{"compound": "Ruddlesden-Popper phase Sr2TiO4", "system": "(001) film at -2% biaxial strain, space group I4/mmm", "method": "DFT-PBEsol", "remark": "not checked against measurements", "strain energy with respect to the stress-free structure [meV per formula unit]": 69.7, "average in-plane normal stress (positive in tension) [GPa]": -6.2}
{"compound": "clean (110) surface of RuAl", "system": "surface Ru atom (bonded to 6 Al and 4 Ru, and to N of the adsorbate; 0.1 Å above the adsorbate-free surface's top heavy atom) beside intact adsorbed NH3, coverage 1.00 per nm²", "method": "r2SCAN ΔSCF on r2SCAN+rVV10 geometries", "remark": "its lab check passed, but had no case like this", "ΔEB(Ru 3d5/2) relative to the substrate line [eV]": 0.22, "Ru 3d5/2 XPS shift due to initial-state effects, measured from the substrate's own peak [eV]": 0.35, "final-state contribution to the Ru 3d5/2 core-level shift relative to the substrate peak [eV]": -0.13}
{"compound": "gas-phase dissociative ionization e⁻ + PtMe3(OH) → PtMe2(OH)⁺ + CH3 + 2 e⁻", "method": "r2SCAN-D4//ωB97X-D3(BJ)", "remark": "not checked against measurements", "0 K thermochemical limit for the reaction [eV]": 9.70}
{"compound": "a single Cu adatom on monolayer 1T-PtSe2", "method": "transition-state theory on HSE06//r2SCAN+rVV10 with r2SCAN+rVV10's prefactor", "remark": "the same calculation in r2SCAN+rVV10 missed its lab check on barriers; may depend on the cell and k-mesh", "single-path hopping rate in the most favorable direction at 25 °C [s⁻¹]": 8.8e+09, "single-path hopping rate in the most favorable direction at 100 °C [s⁻¹]": 2.6e+10, "single-path hopping rate in the most favorable direction at 250 °C [s⁻¹]": 8.8e+10}
{"compound": "Ca/Hf co-substituted wurtzite AlN with cation-site fractions of 16.7% Ca and 16.7% Hf", "system": "(0001) film at +1% biaxial strain, one quasi-random Al32Ca8Hf8N48 cell, single domain", "method": "DFT-r2SCAN", "remark": "not checked against measurements", "stiffness coefficient C11 [GPa]": 264, "stiffness coefficient C12 [GPa]": 122, "stiffness coefficient C13 [GPa]": 110, "stiffness coefficient C33 [GPa]": 206, "stiffness coefficient C44 [GPa]": 89}
{"compound": "MoO2Cl2 on the fluorinated anatase TiO2(101) surface, terminal F 5.2 nm⁻², bridging F 5.2 nm⁻²", "system": "coverage 0.86 per nm², intact", "method": "ωB97M-V//r2SCAN+rVV10", "remark": "not checked against measurements; at best metastable, as a reacted form is lower in r2SCAN+rVV10", "adsorption energy (negative if bound) [eV]": -0.44}
{"compound": "the aqueous cleavage of the Si-N bond of Si(NHSiH3)(NH2)2-NHSiH3 (a cluster model of silicon nitride) by water", "system": "3 further explicit waters, in pure water, associative path", "method": "r2SCAN-D4/SMD//B3LYP-D4", "remark": "this method missed its lab check; ωB97M-V's Si-N barriers are far below those from measured etch rates", "free energy of activation ΔG_act (25 °C, max. rise from reactants or any prior minimum) [kJ/mol]": 69.5, "log₁₀(k_TST/s⁻¹) per bond (pure H₂O, 25 °C)": 0.6}
{"compound": "low-cristobalite SiO2(101) (single-silanol coverage: 4.9 nm⁻²)", "system": "band of the Si-O stretch of OH bonded to Si (mixed with the motion of the slab's own bonds; bend of OH bonded to Si; the higher in wavenumber of 2 such; one mode per cell) at the reacting site after the step O-H* + SiPh(OMe)3 → O-SiPh(OMe)2* + MeOH, 1.6 nm² cell", "method": "r2SCAN+rVV10", "remark": "not checked against measurements; the product may have lower forms", "out-of-plane IR intensity per cell [km/mol]": 17}
{"compound": "amorphous indium gallium zinc oxide with an atomic ratio of In:Ga:Zn = 2:1:2", "system": "O atom (bonded to 3 In and 1 Ga; to 2 In and 1 Ga without the defect; 3.31 Å from the defect) at an O vacancy holding two H (charge 0; as two H on metals; the missing O was bonded to 2 In, 1 Ga and 1 Zn; nearest metals Zn at 1.9 Å, In at 2.2 Å, Ga at 2.3 Å, In at 2.6 Å and Zn at 3.1 Å)", "method": "DFT-r2SCAN", "remark": "not checked against measurements; a learned potential made the glass; includes a lasting rearrangement of the glass; with the core hole its sign may differ", "initial-state chemical shift of the O 1s binding energy from its mean in the defect-free film [eV]": -0.22, "initial-state ΔBE(O 1s) vs. the same atom without the defect [eV]": 0.23}
{"compound": "gas-phase ion-pair formation e⁻ + GeCl2(NEtMe) → GeCl(NEtMe)⁺ + Cl⁻ + e⁻", "method": "B2GP-PLYP-D3(BJ)//ωB97X-D3(BJ)", "remark": "not checked against measurements", "0 K thermochemical limit for the reaction [eV]": 6.76}
{"compound": "a-Al2O3 slab with 7.2 surface OH per nm²", "system": "reaction O-H* + Hf(NMe2)4 → O-Hf(NMe2)3* + HNMe2 (Hf(NMe2)4 = tetrakis(dimethylamido)hafnium) at a full inhibitor layer of acetylacetone (enol) (bound by Hacac + OH* → C5H7O2* + H2O; 3.6 per nm²), 1.11 nm² cell", "method": "r2SCAN+rVV10", "remark": "not checked against measurements; one patch of a glass that a learned potential made; the slab has a lower form", "reaction energy between isolated reactants and isolated products [eV]": 0.21}
{"compound": "Mo((CH3)3CN)N adsorbed on Mo/N-terminated β-Mo2N(001)", "method": "r2SCAN+rVV10//rev-vdW-DF2", "remark": "the same calculation in rev-vdW-DF2 missed its lab check; the program warned about an electronic state", "formation energy taking Mo(s), CH4(g), NH3(g) and H2(g) as the reference states [eV]": 2.60}
{"compound": "cubic Cu", "space_group": "No. 225", "system": "under a constant hydrostatic tension of 2 GPa, in tension along [100], other stresses relaxed, stress and strain counted from the hydrostatic state", "method": "DFT-r2SCAN", "remark": "past the first instability in r2SCAN", "lowest phonon frequency at 12.5% tensile strain (small-supercell wavevectors, translational modes excluded, negative if imaginary) [THz]": 1.69, "lowest phonon frequency at 15% tensile strain (small-supercell wavevectors, translational modes excluded, negative if imaginary) [THz]": 1.21, "lowest phonon frequency at 22.5% tensile strain (small-supercell wavevectors, translational modes excluded, negative if imaginary) [THz]": -1.46, "lowest phonon frequency at 30% tensile strain (small-supercell wavevectors, translational modes excluded, negative if imaginary) [THz]": -2.15}
{"compound": "Cl-loss channel forming YHCl⁻ in DEA to gaseous YHCl2", "method": "B2GP-PLYP-D3(BJ)//ωB97X-D3(BJ)", "remark": "not checked against measurements", "0 K thermochemical limit for the reaction [eV]": 4.20}
{"compound": "OSG (SiCOH) with a Si-CH2-Si to Si-O-Si ratio of 1:3 (Si32C16O48H32 cell)", "system": "one H2O molecule, at one cell's lowest site, centred 2.22 Å from the nearest atom of the undisturbed glass, closest contact H to O 1.92 Å, at rest", "method": "r2SCAN+rVV10", "remark": "the glass is a bond-switching model", "7th highest harmonic normal-mode frequency of the gas species with the glass network fixed [1/cm]": 170, "8th highest harmonic normal-mode frequency of the gas species with the glass network fixed [1/cm]": 120, "9th highest harmonic normal-mode frequency of the gas species with the glass network fixed [1/cm]": 70}
{"compound": "antipolar orthorhombic (Pbca) ZrO2 co-doped with 6.25 cat.% Y and 6.25 cat.% Ta", "system": "clamped to the polar phase's (001) plane at 0% biaxial strain, in its own lowest orientation, one quasi-random Zr28Y2Ta2O64 cell", "method": "r2SCAN+rVV10", "remark": "not checked against measurements", "shortest lattice parameter of the pseudocubic cell [Å]": 5.043, "length of the middle pseudocubic axis [Å]": 5.069, "max(apc, bpc, cpc) [Å]": 5.274}
{"compound": "clean (0001) facet of Ru", "system": "reaction [C4H9S]* + RuCpEt(CO)2 → Et* + [C4H9S]Ru(C5H5)(CO)2 (RuCpEt(CO)2 = dicarbonyl(cyclopentadienyl)(ethyl)ruthenium) at a full inhibitor layer of butanethiol (bound by BuSH → C4H9S* + ½ H2; 5.7 per nm²), 1.57 nm² cell, gas at 10 Pa", "method": "transition-state theory on rev-vdW-DF2//r2SCAN+rVV10", "remark": "not checked against measurements; from a constrained structure, not a true saddle; the final products' energy is unknown; with estimated vibrations", "log10 of the site-normalised net rate (s⁻¹) at 150 °C, parallel reactions not considered": -71.9, "log10 of the site-normalised net rate (s⁻¹) at 250 °C, parallel reactions not considered": -58.8, "log10 of the site-normalised net rate (s⁻¹) at 350 °C, parallel reactions not considered": -49.8}
{"compound": "the reaction Co(CH3)Cl* → CoCl* + CH3* on Co(0001)", "method": "harmonic transition-state theory on r2SCAN+rVV10//rev-vdW-DF2", "remark": "the same calculation in rev-vdW-DF2 missed its lab check on barriers", "log10 k_fwd (s⁻¹) at 200 °C": 9.4, "log10 k_fwd (s⁻¹) at 300 °C": 10.0, "log10 k_fwd (s⁻¹) at 400 °C": 10.5, "log10 of the reverse reaction rate per site in s⁻¹ at unit coverages and 300 °C": 8.4}
{"compound": "gaseous SiMe3(NHSiMe3)", "system": "name: hexamethyldisilazane (HMDS)", "method": "ωB97M-V without VV10//ωB97X-D3(BJ)", "remark": "not checked against measurements", "mean static electronic polarizability volume α′ [Å3]": 19.7}
{"compound": "gaseous CH2CHCFCF", "method": "ωB97M-V//ωB97X-D3(BJ)", "remark": "not checked against measurements", "adiabatic ionization energy (AIE) including structural rearrangement of the cation [eV]": 6.79}
{"compound": "Si", "system": "substitutional Al impurity (Al(Si)), charge -1", "method": "DFT-r2SCAN", "remark": "such values missed their lab check; one k-point can split like atoms by about 0.3 eV; the frozen core may make Si's shifts 10 to 20% too large", "ΔEB(Si 2p) relative to the perfect crystal (initial state, mean of 4 atoms 2.4 Å from the defect centre) [eV]": -0.85, "ΔEB(Si 2p) relative to the perfect crystal (initial state, mean of 11 atoms 3.9 Å from the defect centre) [eV]": -0.33}
{"compound": "a free-standing (10-10) film of 6 cation layers cut from wurtzite (P63mc) GaN", "system": "2×1 cell, with 2 HCl taken up on each face per 33 Å² cell", "method": "r2SCAN+rVV10", "remark": "not checked against measurements", "γ_surf (mean of both faces, relative to the crystal and free HCl at 0 K) [J/m^2]": -0.9, "formation energy from bulk wurtzite (P63mc) and free HCl molecules at 0 K [meV per cation]": -147.4, "[E(slab + n HCl) − E(bare slab) − n E(HCl)]/n [eV]": -3.045}
{"compound": "a-GaZnO (Ga:Zn = 2:1)", "system": "Ga atom (neighbours O at 1.82, 1.85, 1.86 and 1.89 Å; nearest metal Ga at 3.03 Å; 4.31 Å from the defect) at an O vacancy (charge +1; the missing O was bonded to 2 Ga and 1 Zn; nearest metals Zn at 1.6 Å, Ga at 1.7 Å, Ga at 3.1 Å, Ga at 3.3 Å and Ga at 3.3 Å)", "method": "LAK on r2SCAN geometries", "remark": "not checked against measurements; a learned potential made the glass; the isotropic part lacks core polarization; this form is never the stable one in HSE06", "⁶⁹Ga Fermi-contact hyperfine constant [MHz]": 120, "⁶⁹Ga principal hyperfine coupling (smallest in magnitude) [MHz]": 115, "principal value of A(⁶⁹Ga) with the second-largest magnitude [MHz]": 115, "largest-magnitude principal value of the ⁶⁹Ga hyperfine tensor [MHz]": 128}
{"compound": "gas-phase dissociative electron attachment e⁻ + WCl5(NHMe2) → WCl4(NHMe2) + Cl⁻", "method": "ωB97M-V//ωB97X-D3(BJ)", "remark": "not checked against measurements", "0 K thermochemical limit for the reaction [eV]": -1.00}